compound  symmetry  functional  result
Tl2CeUO6  Fm-3m  r²SCAN shifted to the HSE06 gap  refractive index at long wavelengths 2.39; electronic permittivity 5.70; refractive index at 589 nm 2.52; onset of direct absorption at 1 per μm 3.01 eV; computed onset above band gap 0.27 eV; onset of direct absorption at 10 per μm 3.66 eV
Ag₂BaGeSe₄  I222  r²SCAN+rVV10 shifted to the HSE06 gap  refractive index at long wavelengths 2.64; electronic permittivity 6.98; refractive index at 589 nm 2.92; birefringence at long wavelengths 0.188; birefringence at 589 nm 0.255; onset of direct absorption at 1 per μm 2.24 eV
C₁₁H₆O₄  P1̄  r²SCAN+rVV10 shifted to the HSE06 gap  refractive index at long wavelengths 1.87; electronic permittivity 3.50; refractive index at 589 nm 1.95; birefringence at long wavelengths 0.569; birefringence at 589 nm 0.661; Abbe number 14
IrTe₆Cl₃  R3̄c  r²SCAN+rVV10 shifted to the HSE06 gap  refractive index at long wavelengths 3.18; electronic permittivity 10.1; refractive index at 589 nm 3.92; birefringence at long wavelengths 0.268; birefringence at 589 nm 0.459; onset of direct absorption at 1 per μm 2.00 eV
RbYCo2Cl8  C2/m  r²SCAN+U+rVV10 shifted to the HSE06 gap  refractive index at long wavelengths 1.70; electronic permittivity 2.88; refractive index at 589 nm 1.72; birefringence at long wavelengths 0.038; birefringence at 589 nm 0.043; Abbe number 36
La4Al2O9  P21/c  r²SCAN shifted to the HSE06 gap  refractive index at long wavelengths 1.86; electronic permittivity 3.46; refractive index at 589 nm 1.89; birefringence at long wavelengths 0.012; birefringence at 589 nm 0.012; Abbe number 43
Li2ScReN4  I212121  r²SCAN shifted to the HSE06 gap  refractive index at long wavelengths 2.41; electronic permittivity 5.80; refractive index at 589 nm 2.55; birefringence at long wavelengths 0.093; birefringence at 589 nm 0.119; Abbe number 13
Zn2(SeO3)F2  Pnma  r²SCAN shifted to the HSE06 gap  refractive index at long wavelengths 1.78; electronic permittivity 3.18; refractive index at 589 nm 1.81; birefringence at long wavelengths 0.105; birefringence at 589 nm 0.113; Abbe number 45